When HfSnO4 (space group Pm) is calculated with PBE (remark: doubtful: it includes the strain energy of another functional's geometry), the energy difference ΔE with respect to the P21/m arrangement having 40% dissimilar-atom pairs is 8.650 meV per atom.